First-principles data

Calculations on a surface Cu atom (bonded to 9 Cu, and to N of the adsorbate; 0.2 Å above the adsorbate-free surface's top heavy atom; one of 2 alike) beside the adsorbed product of the step Ta(NMe2)5 → Ta(NMe2)4* + NMe2* on adsorbate-free Cu(111) (coverage 1.14 per nm²) with r2SCAN ΔSCF on r2SCAN+rVV10 geometries (remark: its lab check passed, but had no case like this; the product may have lower forms) yield a core-level Cu 2p3/2 binding energy (from the Fermi level, calibrated to one measured line) of 932.43 eV, a core-level Cu 2p3/2 binding-energy shift (relative to the substrate's own line) of -0.37 eV, an initial-state part of the Cu 2p3/2 shift (relative to the substrate's own line) of -0.25 eV and a final-state (screening) part of the Cu 2p3/2 shift (relative to the substrate's own line) of -0.12 eV.